crystal & symmetry & system & theory & remark & result \\
\hline
gas-phase dissociative ionization e⁻ + TaCl4(OEt) → TaCl3(OEt)⁺ + Cl + 2 e⁻ & - & - & B2GP-PLYP-D3(BJ)//ωB97X-D3(BJ) & not checked against measurements & thermochemical threshold energy at 0 K 10.19 eV \\
Ru & P6_3/mmc & unsupported (10-10) film with a thickness of 0.7 nm, made, atomic layers: 6, termination: Ru on both faces, cut 0.78 Å above the adjacent layer, top-face adsorbate: ordered H, 8.7 at./nm², temperature: 300 K, transport direction: [1-210] & PBEsol on rescaled r2SCAN geometries & not checked against measurements; functionals differ widely on its moments & ballistic conductance per width (Fermi level shifted by -0.2 eV) 14.7 G₀/nm; ballistic conductance per width (Fermi level shifted by -0.1 eV) 14.9 G₀/nm; ballistic conductance per width (Fermi level shifted by +0.1 eV) 12.8 G₀/nm; ballistic conductance per width (Fermi level shifted by +0.2 eV) 13.3 G₀/nm \\
Si(111), with one H on each top Si atom & - & etch step (*Si)3Si• + HCl(g) → (*Si)3SiCl + H(g) (the dangling bond taking Cl from HCl), 1.15 nm² cell & rev-vdW-DF2//r2SCAN+rVV10 & not checked against measurements & adsorption energy before reaction (negative if bound) -0.23 eV; reaction energy (from the separated reactants to the separated products) 0.37 eV; reaction energy (from the separated reactants to the adsorbed products, before desorption) 0.34 eV; desorption energy of the gaseous product 0.03 eV \\
NH3 adsorbed on GaN(10-10), with one F on each top Ga and one H on each top N & - & coverage 1.01 per nm², intact & r2SCAN+rVV10 & - & net Bader charge on the adsorbate 0.07 e; vacuum level shift on adsorption -0.64 eV \\